Simulation summary

At the RPBE//rev-vdW-DF2 level, the reaction MoBr2* → MoBr* + Br* on Mo(111) (remark: this method puts whole depositions too far uphill) shows an energy change of the surface reaction, each species adsorbed on its own of -0.09 eV.
According to rev-vdW-DF2, the reaction H2* + Cl* → HCl* + H* on Ru(0001) (remark: not checked against measurements) has an energy change of the surface reaction, each species adsorbed on its own of 1.29 eV.